First-principles data

| Crystal | Space group | System | Theory | Remark | Result |
|---|---|---|---|---|---|
| GaSbO4 | I4_1md | - | r²SCAN | - | elastic stiffness constant C11 438 GPa; elastic stiffness constant C12 13.6 GPa; elastic stiffness constant C13 154 GPa; elastic stiffness constant C33 450 GPa; elastic stiffness constant C44 113 GPa; elastic stiffness constant C66 50.7 GPa |
| La2BaSe4 | I-42d | - | r2SCAN and r2SCAN+rVV10 | signs depend on the cell's orientation | electro-optical coefficient r41 -1.16 pm/V; electro-optical coefficient r63 -0.10 pm/V |
| PbSbO2I | Cmcm | - | r²SCAN | - | temperature derivative of the valence band maximum energy at 300 K without thermal expansion 0.33 meV/K; shift of the valence band top due to zero-point vibrations in a fixed cell 119 meV; VBM renormalization at 300 K without thermal expansion 182 meV |
| CaAuBi | F-43m | electrons | HSE06 + SOC | - | thermoelectric power (TEP) at 600 K with doping of 1e+18 per cubic centimetre -65 μV/K; thermoelectric power (TEP) at 600 K with doping of 1e+19 per cubic centimetre -65 μV/K; thermoelectric power (TEP) at 600 K with doping of 1e+20 per cubic centimetre -64 μV/K; thermoelectric power (TEP) at 600 K with doping of 1e+21 per cubic centimetre -37 μV/K |
| CdHgTeSe | R3m | - | r2SCAN+rVV10 | - | E_f -0.4 eV/atom |
| Ga4CaSrO8 | Imm2 | hole transport | HSE06 + SOC | - | thermoelectric power (TEP) at 900 K with doping of 1e+18 per cubic centimetre 844 μV/K; thermoelectric power (TEP) at 900 K with doping of 1e+19 per cubic centimetre 646 μV/K; thermoelectric power (TEP) at 900 K with doping of 1e+20 per cubic centimetre 448 μV/K; thermoelectric power (TEP) at 900 K with doping of 1e+21 per cubic centimetre 253 μV/K |
| Al8Cu4Dy | I4/mmm | - | r²SCAN | - | rms displacement of Dy along c at 298 K 0.070 Å; r.m.s. amplitude of thermal vibration of Dy transverse to the c-axis at T = 298 K 0.067 Å; rms displacement of Cu along c at 298 K 0.077 Å; r.m.s. amplitude of thermal vibration of Cu transverse to the c-axis at T = 298 K 0.086 Å; rms displacement of Al along c at 298 K 0.085 Å; r.m.s. amplitude of thermal vibration of Al transverse to the c-axis at T = 298 K 0.076 Å |
| Bi2TmO4I | P4/mmm | hole transport | r2SCAN + SOC | - | thermoelectric power (TEP) at 600 K with doping of 1e+18 per cubic centimetre 679 μV/K; thermoelectric power (TEP) at 600 K with doping of 1e+19 per cubic centimetre 480 μV/K; thermoelectric power (TEP) at 600 K with doping of 1e+20 per cubic centimetre 283 μV/K; thermoelectric power (TEP) at 600 K with doping of 1e+21 per cubic centimetre 104 μV/K |
| CsTl2MnCl5 | I4/mcm | - | r2SCAN+U+rVV10 | - | Cs-projected mean phonon frequency 59 cm-1; Tl-projected mean phonon frequency 41 cm-1; Mn-projected mean phonon frequency 172 cm-1; Cl-projected mean phonon frequency 132 cm-1 |
| WMgYNaO6 | P2_1 | at 300 K | r²SCAN | - | cubic anharmonic force as a percentage of the harmonic force at classical thermal displacements 15; Γ_4ph as a percentage of Γ_total for heat-carrying phonons 4; percent of lattice heat conduction due to interband phonon tunneling 10 |
| WO3 | P2_12_12_1 | - | r²SCAN | - | vibrational free energy at 50 K 75 meV atom⁻¹; vibrational free energy at 100 K 74 meV atom⁻¹; vibrational free energy at 200 K 65 meV atom⁻¹; vibrational free energy at 298 K 49 meV atom⁻¹; vibrational free energy at 600 K -34 meV atom⁻¹; vibrational free energy at 1000 K -198 meV atom⁻¹ |
| triclinic Cu4O9As2 | - | - | r²SCAN | without LO-TO splitting | highest optical phonon frequency at Γ 861 cm-1 |